Li2NaSe8S [Imm2, #44] was studied in HSE06 (remark: doubtful: the cell and its end members may not have kept one structure), where its energy of mixing from NaLi2Se9 and NaLi2S9 in the Imm2 structure equals 16.85 meV/atom.